DFT results

MgRu2O8 [P1] by r2SCAN+rVV10 shifted to the HSE06 gap -> refractive index at 589 nm at 37° to the c axis 1.92, refractive index at 589 nm at 57° to the c axis 2.21, refractive index at 589 nm for light polarized at 30° to b 2.37
tetragonal carbon dioxide [#136] by r2SCAN+rVV10 -> linear pressure coefficient of E$_g$ 20.6 meV/GPa, calculated volume deformation potential of the band gap a$_V$ -0.22 eV, calculated hydrostatic deformation potential of the lowest direct gap (dE/d ln V) -1.67 eV, bulk modulus 10.9 GPa [experiment: CO2 (I, Pa-3): bulk modulus = 6.1 GPa]
Ca2LaBi5 [I4/mmm] by r2SCAN+rVV10 -> Drude plasma energy ħΩ_p 4.79 eV, rms Fermi velocity ⟨v_F²⟩^(1/2) 7.49 ×10⁵ m/s, interconnect figure of merit ρλ 17.5 ×10⁻¹⁶ Ω m², minimum unscreened plasma frequency 4.16 eV, Drude plasma energy (maximum over directions) 5.86 eV, ρλ product along the best axis 11.9 ×10⁻¹⁶ Ω m²
hexagonal ScPtGe [#189] by DFT (r2SCAN) -> resistivity–mean free path product along the worst axis 59.1 ×10⁻¹⁶ Ω m²
orthorhombic PTe$_2$O$_7$ [#29] by DFT (r2SCAN) -> E_above_hull 100 meV atom⁻¹, atomisation energy per atom 4.17 eV atom⁻¹, crystal density 4.76 g cm⁻³, formation energy with SOC -1.376 eV atom⁻¹
AuTe2Br [Cm] by hybrid DFT (HSE06) -> calculated fundamental gap including spin–orbit effects 0.00 eV
Y6SnSi2Te3 [C2/m] by hybrid DFT (HSE06) -> calculated energy band gap 0.00 eV
hexagonal Fe$_3$Sn$_2$Ge [#191] by hybrid DFT (HSE06) -> calculated energy band gap 0.00 eV